Calculated properties

tetragonal Ga$_2$AlNP$_2$ [#119], -1.5% [001] uniaxial strain by PET-OMAD-S+D3(BJ) (machine-learned potential) → strain-induced change in total energy 1.029 meV atom⁻¹, uniaxial tensile stress (negative in compression) -1.304 GPa
moissanite-6H (carborundum), +3% (11-20) biaxial strain, out-of-plane dimension fixed by GFN1-xTB (tight binding) → strain-induced change in total energy 30.30 meV atom⁻¹, half-trace of the in-plane stress tensor (compression negative) 13.47 GPa
rhombohedral Hf$_2$TiN$_2$ [#166], [0001], [1-100] shear strain component = +1.12% by HSE06 → strain-induced change in total energy 0.713 meV atom⁻¹, tangential stress 1.557 GPa
trigonal Cd$_3$Zn$_3$S$_2$Se$_4$ [#156], +1.6% [1-100] uniaxial strain by r2SCAN+D3(BJ)-ATM → strain-induced change in total energy 1.109 meV atom⁻¹, uniaxial tensile stress (negative in compression) 0.922 GPa
SnO2 [Pbca], +1.5% biaxial strain in the (001) plane, other dimensions held by rigid-ion Morse (force field) → strain-induced change in total energy 6.515 meV atom⁻¹, half-trace of the in-plane stress tensor (compression negative) 6.023 GPa
rhombohedral ordered Sc$_{0.5}$In$_{0.25}$Ga$_{0.25}$N [#160], +2.4% [0001] uniaxial strain by SCAN+rVV10 → strain-induced change in total energy 7.464 meV atom⁻¹, uniaxial tensile stress (negative in compression) 9.502 GPa
wurtzite indium monophosphide [#186], +0.5% [1-100] uniaxial strain by Vashishta (force field) → strain-induced change in total energy 0.163 meV atom⁻¹, uniaxial tensile stress (negative in compression) 0.407 GPa
monoclinic Sr$_2$Li$_2$HfSe$_5$ [#12], -1.5% biaxial strain parallel to (001) by r2SCAN → strain-induced change in total energy 3.484 meV atom⁻¹, half-trace of the in-plane stress tensor (compression negative) -1.544 GPa
tetragonal SrCu$_2$O$_2$ [#141], +2% [001] uniaxial strain by PET-OMAD-S (machine-learned potential) → strain-induced change in total energy 2.033 meV atom⁻¹, uniaxial tensile stress (negative in compression) 2.337 GPa
monoclinic GeSi$_3$C$_3$Sn [#8], +1% biaxial strain parallel to (010) by SevenNet-0 (machine-learned potential) → strain-induced change in total energy 1.940 meV atom⁻¹, half-trace of the in-plane stress tensor (compression negative) 2.266 GPa
Pb3CdS2Se2 [R3m], -4.5% uniaxial strain along [11-20], other dimensions held by r2SCAN → strain-induced change in total energy 16.32 meV atom⁻¹, uniaxial tensile stress (negative in compression) -4.685 GPa
orthorhombic CsRbAgSb [#40], +3% biaxial strain parallel to (001) by PBEsol → strain-induced change in total energy 7.458 meV atom⁻¹, half-trace of the in-plane stress tensor (compression negative) 0.990 GPa
BeZnSTe [R3m], -0.8% uniaxial strain along [0001] by r2SCAN → strain-induced change in total energy 0.536 meV atom⁻¹, uniaxial tensile stress (negative in compression) -0.999 GPa
Al5P4As [I-4m2], -3.6% uniaxial strain along [100] by PBEsol → strain-induced change in total energy 10.80 meV atom⁻¹, uniaxial tensile stress (negative in compression) -4.613 GPa
tetragonal Ag$_4$SnSb [#123], +1.5% biaxial strain parallel to (110) by HSE06 (remark: doubtful: the k-mesh, or the interpolation on it, may be too coarse) → strain-induced change in total energy 0.099 meV atom⁻¹, half-trace of the in-plane stress tensor (compression negative) -0.031 GPa
orthorhombic diantimony triselenide, -3% biaxial strain parallel to (100) by LDA → strain-induced change in total energy 12.38 meV atom⁻¹, half-trace of the in-plane stress tensor (compression negative) -2.470 GPa
orthorhombic bismuth metasilicate [#36], [001], [010] shear strain component = +3.6% by r2SCAN → strain-induced change in total energy 2.756 meV atom⁻¹, tangential stress 1.774 GPa
monoclinic H$_4$SnP$_2$F$_2$ [#12], -2% biaxial strain parallel to (001) by LDA → strain-induced change in total energy 2.940 meV atom⁻¹, half-trace of the in-plane stress tensor (compression negative) -1.711 GPa
rhombohedral ordered In$_{0.6}$Al$_{0.4}$As$_{0.2}$Sb$_{0.8}$ [#160], +1% biaxial strain parallel to (10-10) by SevenNet-0 (machine-learned potential) → strain-induced change in total energy 1.229 meV atom⁻¹, half-trace of the in-plane stress tensor (compression negative) 0.606 GPa
orthorhombic ordered InAs$_{0.4}$Sb$_{0.6}$ [#44], -4.5% biaxial strain parallel to (001) by HSE06 → strain-induced change in total energy 31.81 meV atom⁻¹, half-trace of the in-plane stress tensor (compression negative) -3.655 GPa
rhombohedral magnesium carbodiimide [#166], +1% (11-20) biaxial strain, out-of-plane dimension fixed by mBEEF → strain-induced change in total energy 1.440 meV atom⁻¹, half-trace of the in-plane stress tensor (compression negative) 3.223 GPa
rhombohedral ordered InSbS$_{1.5}$Se$_{1.5}$ [#160], +2% biaxial strain parallel to (0001) by r2SCAN+D3(BJ) → strain-induced change in total energy 6.879 meV atom⁻¹, half-trace of the in-plane stress tensor (compression negative) 2.177 GPa
Nowotny–Juza lithium zinc arsenide, +1% [110] uniaxial strain by PBEsol → strain-induced change in total energy 0.400 meV atom⁻¹, uniaxial tensile stress (negative in compression) 1.076 GPa
monoclinic ordered Cs$_{1.5}$Rb$_{0.5}$LiP [#6], +1.5% [100] uniaxial strain by r2SCAN → strain-induced change in total energy 0.195 meV atom⁻¹, uniaxial tensile stress (negative in compression) 0.110 GPa